Ge2SiC (P-4m2) (at 6 GPa) was studied in GFN1-xTB (tight binding), where its density of states within about 0.2 eV of the Fermi energy equals 0.096 states/eV per atom. Within LDA, Mg2Zn2Se3Te (Cm) is found to have a directionally averaged hole effective mass (harmonic mean) of 0.250 m_e. Within SevenNet-l3i5+D3(BJ) (machine-learned potential), rhombohedral S (R-3) (at 1 GPa) (remark: doubtful: it relaxed to a cell whose proportions differ from the given one's by over 8%) is found to have a softest optical mode frequency at q = 0 (negative if unstable) of 66.49 1/cm. VFeCoZn (F-43m) was studied in SevenNet-l3i5 (machine-learned potential), where its softest optical mode frequency at q = 0 (negative if unstable) equals 120.0 1/cm. Pb2Sn2S3Te (Cm) was studied in LDA (remark: doubtful: it includes the strain energy of another functional's geometry), where its E_f equals -0.5 eV atom⁻¹. Lu2Zr2O7 (C2/m) was studied in TASK, where its directionally averaged hole effective mass (harmonic mean) equals 2.212 m_e. In4NAs3 (P3m1) (at 3 GPa) was studied in HISS, where its volume equals 24 Å^3/atom. WMoTaC3 (P-6) (on the lattice of WMoCrC3) was studied in PET-OMat-S (machine-learned potential) (remark: without LO-TO splitting), where its ω_max(Γ) equals 727 1/cm. Nb2TaC3 (Immm) was studied in PET-MAD-S 1.6 (machine-learned potential), where its volume equals 11 Å^3/atom. Within LDA, BaCa2MgO (P4/mmm) is found to have a calculated energy band gap of 0.0 eV. Within HSE06, TaAl (P-6m2) is found to have a density of states within about 0.2 eV of the Fermi energy of 0.332 states/eV per atom and an average electron speed at the Fermi level of 7.103 10⁵ m/s. Within r2SCAN, ZnGaPO (Pca21) (remark: without LO-TO splitting) is found to have an ω_max(Γ) of 496 1/cm.